Simulation summary

SnSeS (Imma), (110) surface, 13.5 Å film by DFT (PBE) → computed direct band gap 0.484 eV
Ge4 Pb1 Si4 Sn3 (Cm) by DFT (r2SCAN) → Sn–neighbour distance averaged over the 4 closest atoms 2.670 Å, Pb–neighbour distance averaged over the 4 closest atoms 2.691 Å
PaPt3 (P63/mmc), (0001) surface, 10.1 Å film by DFT (PBEsol) → work function φ 4.40 eV
Li1 O2 Ti1(110) slab (P4/mmm), 8.4 Å slab by DFT (PBEsol) → surface energy σ 1.00 J/m^2